First-principles data

wurtzite GaN with Lu on 16.7% of the cation sites, (0001) film at -2% biaxial strain, one quasi-random Ga40Lu8N48 cell, uniform polarization reversal through the layered hexagonal structure / DFT-r2SCAN (remark: not checked against measurements) / switching barrier 528.4 meV per formula unit / energy of the reversed state relative to the start, with the dopants left in place 2.2 meV per formula unit / spontaneous polarization (half the charge switched along c) 131.5 μC/cm²
charge-compensated Mo-doped polar orthorhombic ZrO₂ (Pca2_1) with Mo on 6.25% and vacancies on 3.12% of the cation sites, unstressed, one Zr₂₉Mo₂O₆₄ SQS, uniform polarization inversion, SA-type oxygen displacement across the cation planes, Pbcm structure on the path / r2SCAN+rVV10 (remark: not checked against measurements) / switching barrier 126.8 meV per formula unit / energy of the reversed state relative to the start, with the dopants left in place 4.7 meV per formula unit / spontaneous polarization (half the charge switched along c) 67.6 μC/cm²
polar orthorhombic (Pca21) HfO2 with La on 6.25% of the cation sites and Nb on 6.25% of the cation sites, stress-free, one quasi-random Hf28La2Nb2O64 cell, uniform polarization reversal through the tetragonal structure / r2SCAN+rVV10 (remark: not checked against measurements; the tetragonal structure is distorted) / switching barrier 54.7 meV per formula unit / energy of the reversed state relative to the start, with the dopants left in place -5.6 meV per formula unit / spontaneous polarization (half the charge switched along c) 52.3 μC/cm²
ZrO₂ in the polar orthorhombic Pca2_1 structure with Gd replacing 3.12% and Sc replacing 3.12% of the cations, charge-balanced by vacancies on 1.56% of the O sites, σ = 0, one Zr₃₀GdScO₆₃ SQS supercell, coherent polarization reversal with polar/spacer layer exchange / DFT-r2SCAN (remark: not checked against measurements) / switching barrier 35.5 meV per formula unit / energy of the reversed state relative to the start, with the dopants left in place 18.5 meV per formula unit / spontaneous polarization (half the charge switched along c) 46.4 μC/cm²
boron-doped wurtzite GaN (16.7% of cation sites), (0001)-oriented film at +2% biaxial strain, single Ga₄₀B₈N₄₈ special quasirandom structure, lowest unconstrained polarization-switching path found for 48 formula units / DFT (LDA) (remark: not checked against measurements) / switching barrier 100.7 meV per formula unit
yttrium-doped wurtzite Al₀.₇₅Sc₀.₂₅N (16.7% of cation sites), (0001)-oriented film at -1% biaxial strain, single Al₂₈Sc₁₂Y₈N₄₈ special quasirandom structure, lowest unconstrained polarization-switching path found for 48 formula units / HSE06 on r2SCAN+rVV10 geometries (remark: not checked against measurements) / switching barrier 46.6 meV per formula unit
wurtzite Al₀.₇₅Sc₀.₂₅N with hafnium substituted on 6.25% of cation sites and a compensating cation-vacancy concentration of 2.08% of cation sites, cell relaxed to zero stress, single Al₃₂Sc₁₂Hf₃N₄₈ SQS, all units switched together via the layered hexagonal phase / DFT (LDA) (remark: not checked against measurements) / switching barrier 50.8 meV per formula unit / energy of the reversed state relative to the start, with the dopants left in place 9.2 meV per formula unit / spontaneous polarization (half the charge switched along c) 99.4 μC/cm²
polar orthorhombic (Pca21) Hf0.5Zr0.5O2 with Gd on 6.25% of the cation sites and compensating vacancies on 1.56% of the O sites, (001) film at -2% biaxial strain, one quasi-random Hf15Zr15Gd2O63 cell, uniform polarization reversal with the polar and spacer layers swapping roles / HSE06 on r2SCAN+rVV10 geometries (remark: not checked against measurements) / switching barrier 48.7 meV per formula unit
polar orthorhombic HfO₂ (space group 29) with cation-site Ba at 3.12% and compensating O vacancies on 1.56% of the O sublattice, uniform cation-plane-crossing switching path through Pbcm (oxygen crosses), (111) film, ε_biax = -2%, one quasirandom Hf₃₁BaO₆₃ cell / DFT (LDA) (remark: not checked against measurements) / switching barrier 134.9 meV per formula unit / energy of the reversed state relative to the start, with the dopants left in place -5.9 meV per formula unit / spontaneous polarization (half the charge switched along c) 62.2 μC/cm²
wurtzite Al0.67Sc0.33N with Y on 8.33% of the cation sites, (0001) film at +1% biaxial strain, one quasi-random Al28Sc16Y4N48 cell, lowest unconstrained path found for polarization reversal in 48 formula units / HSE06 on r2SCAN+rVV10 geometries (remark: not checked against measurements) / switching barrier 51.7 meV per formula unit
polar orthorhombic Hf₀.₅Zr₀.₅O₂ (space group 29) with cation-site La at 6.25% and compensating O vacancies on 1.56% of the O sublattice, (001) film with ε_xx = ε_yy = +1% in the film plane, one Hf₁₅Zr₁₅La₂O₆₃ SQS supercell, all polar units switched together via the tetragonal phase / HSE06 on r2SCAN+rVV10 geometries (remark: not checked against measurements; the tetragonal structure is no minimum here, so the path may pass by others) / switching barrier 59.3 meV per formula unit
lutetium-doped wurtzite Al₀.₈₃Sc₀.₁₇N (4.17% of cation sites), stress-free, single Al₃₈Sc₈Lu₂N₄₈ special quasirandom structure, lowest-barrier path found without constraints for polarization reversal in 48 formula units / DFT-PBEsol (remark: not checked against measurements) / switching barrier 71.6 meV per formula unit
wurtzite Al0.67Sc0.33N with Ga on 8.33% of the cation sites, (0001) film at +2% biaxial strain, one quasi-random Al28Sc16Ga4N48 cell, uniform polarization reversal through the layered hexagonal structure / r2SCAN+rVV10 (remark: not checked against measurements) / switching barrier 129.5 meV per formula unit / energy of the reversed state relative to the start, with the dopants left in place 2.6 meV per formula unit
wurtzite Al₀.₇₅Sc₀.₂₅N with Be on 4.17% of the cation sites and O on 4.17% of the anion sites, cell relaxed to zero stress, single Al₃₄Sc₁₂Be₂N₄₆O₂ SQS, all units switched together via the layered hexagonal phase / DFT-r2SCAN (remark: not checked against measurements) / switching barrier 133.9 meV per formula unit / energy of the reversed state relative to the start, with the dopants left in place 6.6 meV per formula unit / spontaneous polarization (half the charge switched along c) 115.3 μC/cm²
Hf₀.₅Zr₀.₅O₂:Ce (Pca2₁, Ce on 6.25% of cation sites), (111) film with ε_xx = ε_yy = 0% in the film plane, one Hf₁₅Zr₁₅Ce₂O₆₄ SQS supercell, all polar units switched together via the tetragonal phase / HSE06 on r2SCAN+rVV10 geometries (remark: not checked against measurements) / switching barrier 49.8 meV per formula unit
scandium-doped wurtzite GaN (50% of cation sites), (0001)-oriented film at +2% biaxial strain, single Ga₂₄Sc₂₄N₄₈ special quasirandom structure, lowest unconstrained polarization-switching path found for 48 formula units / HSE06 on r2SCAN+rVV10 geometries (remark: not checked against measurements) / switching barrier 44.3 meV per formula unit
polar orthorhombic (Pca21) ZrO2 with Ti on 6.25% of the cation sites, (111) film at +1% biaxial strain, one quasi-random Zr30Ti2O64 cell, lowest unconstrained path found for polarization reversal in 32 formula units / r2SCAN+rVV10 (remark: not checked against measurements) / switching barrier 24.4 meV per formula unit
wurtzite-type Al₀.₆₇Sc₀.₃₃N substituted with zinc on 6.25% of the cation sites and compensating nitrogen vacancies on 2.08% of the nitrogen sites, cell relaxed to zero stress, single Al₂₉Sc₁₆Zn₃N₄₇ SQS, all units switched together via the layered hexagonal phase / DFT-PBEsol (remark: not checked against measurements) / switching barrier 63.1 meV per formula unit / energy of the reversed state relative to the start, with the dopants left in place 21.8 meV per formula unit
wurtzite Al0.75Sc0.25N with Y on 8.33% of the cation sites, (0001) film at -2% biaxial strain, one quasi-random Al32Sc12Y4N48 cell, lowest unconstrained path found for polarization reversal in 48 formula units / DFT-r2SCAN (remark: not checked against measurements) / switching barrier 65.1 meV per formula unit
polar orthorhombic (Pca21) HfO2 with Gd on 3.12% of the cation sites and F on 1.56% of the anion sites, stress-free, one quasi-random Hf31GdO63F cell, uniform polarization reversal with oxygen crossing the cation planes, through Pbcm / DFT-PBEsol (remark: not checked against measurements) / switching barrier 166.2 meV per formula unit / energy of the reversed state relative to the start, with the dopants left in place -0.1 meV per formula unit / spontaneous polarization (half the charge switched along c) 66.8 μC/cm²
12.5% Ce-substituted polar orthorhombic ZrO₂ (Pca21) with layer-by-layer dopant filling of adjacent cation planes normal to a, unstressed, Zr₂₈Ce₄O₆₄ simulation cell, uniform polarization switching through a tetragonal intermediate structure / DFT-PBEsol (remark: not checked against measurements) / switching barrier 22.3 meV per formula unit / energy of the reversed state relative to the start, with the dopants left in place -0.1 meV per formula unit / spontaneous polarization (half the charge switched along c) 50.0 μC/cm²
polar orthorhombic (Pca21) Hf0.5Zr0.5O2 with Ti on 6.25% of the cation sites, stress-free, one quasi-random Hf15Zr15Ti2O64 cell, uniform polarization reversal with the polar and spacer layers swapping roles / DFT (LDA) (remark: not checked against measurements; another path to the same state is lower) / switching barrier 122.7 meV per formula unit
wurtzite AlN with Sc on 16.7% of the cation sites, (0001) film at +3% biaxial strain, one quasi-random Al40Sc8N48 cell, lowest unconstrained path found for polarization reversal in 48 formula units / DFT (LDA) (remark: not checked against measurements) / switching barrier 57.2 meV per formula unit
polar orthorhombic (Pca21) ZrO₂ with In on 12.5% of the cation sites and Ta on 12.5% of the cation sites, σ = 0, one Zr₂₄In₄Ta₄O₆₄ SQS supercell, coherent polarization reversal with polar/spacer layer exchange / HSE06 on r2SCAN+rVV10 geometries (remark: not checked against measurements; may be too low, as this method's own top may lie elsewhere; another path to the same state is lower) / switching barrier 20.6 meV per formula unit
ZrO₂:Ti (Pca2₁, Ti on 3.12% of cation sites), zero stress, single Zr₃₁TiO₆₄ SQS, homogeneous polarization switching via the tetragonal phase / r2SCAN+rVV10 (remark: not checked against measurements) / switching barrier 37.3 meV per formula unit / energy of the reversed state relative to the start, with the dopants left in place 0.0 meV per formula unit / spontaneous polarization (half the charge switched along c) 53.2 μC/cm²
scandium-doped wurtzite GaN (8.33% of cation sites), (0001)-oriented film at -1% biaxial strain, single Ga₄₄Sc₄N₄₈ special quasirandom structure, lowest unconstrained polarization-switching path found for 48 formula units / HSE06 on r2SCAN+rVV10 geometries (remark: not checked against measurements) / switching barrier 105.5 meV per formula unit
wurtzite Al₀.₆₇Sc₀.₃₃N alloyed with Ca and Si at 4.17% and 4.17% of the cation sites, respectively, stress-free, single Al₂₈Sc₁₆Si₂Ca₂N₄₈ special quasirandom structure, lowest-barrier path found without constraints for polarization reversal in 48 formula units / HSE06 on r2SCAN+rVV10 geometries (remark: not checked against measurements) / switching barrier 53.5 meV per formula unit
polar orthorhombic (Pca21) ZrO2 with Sb on 6.25% of the cation sites and compensating vacancies on 1.56% of the O sites, stress-free, one quasi-random Zr30Sb2O63 cell, lowest unconstrained path found for polarization reversal in 32 formula units / DFT-r2SCAN (remark: not checked against measurements) / switching barrier 34.0 meV per formula unit
polar orthorhombic ZrO₂ (space group 29) with cation-site Mg at 3.12% and compensating O vacancies on 1.56% of the O sublattice, (111)-oriented film at -2% biaxial strain, single Zr₃₁MgO₆₃ special quasirandom structure, lowest unconstrained polarization-switching path found for 32 formula units / DFT-r2SCAN (remark: not checked against measurements; its saddle is one of uniform reversal) / switching barrier 18.8 meV per formula unit
vacancy-compensated, anion-doped Pca2₁ Hf₀.₅Zr₀.₅O₂ with N on 6.25% of anion sites and 3.12% of O sites empty, stress-free, single Hf₁₆Zr₁₆O₅₈N₄ special quasirandom structure, lowest-barrier path found without constraints for polarization reversal in 32 formula units / HSE06 on r2SCAN+rVV10 geometries (remark: not checked against measurements) / switching barrier 41.4 meV per formula unit
polar orthorhombic Hf₀.₅Zr₀.₅O₂ (space group 29) with cation-site Ca at 3.12% and compensating O vacancies on 1.56% of the O sublattice, uniform cation-plane-crossing switching path through Pbcm (oxygen crosses), (001) film, ε_biax = +3%, one quasirandom Zr₁₆Hf₁₅CaO₆₃ cell / DFT (LDA) (remark: not checked against measurements) / switching barrier 141.0 meV per formula unit / energy of the reversed state relative to the start, with the dopants left in place 0.5 meV per formula unit / spontaneous polarization (half the charge switched along c) 68.1 μC/cm²
polar orthorhombic (Pca21) ZrO2 with Ca on 3.12% of the cation sites and compensating vacancies on 1.56% of the O sites, (001) film at 0% biaxial strain, one quasi-random Zr31CaO63 cell, uniform polarization reversal with oxygen crossing the cation planes, through Pbcm / HSE06 on r2SCAN+rVV10 geometries (remark: not checked against measurements) / switching barrier 165.7 meV per formula unit